Simulation summary

Compound; Space group; Theory; Volume per atom [Å³/atom]
rhombohedral ordered GaP0.5Sb0.5; R3m, #160; vdW-DF-cx; 24.4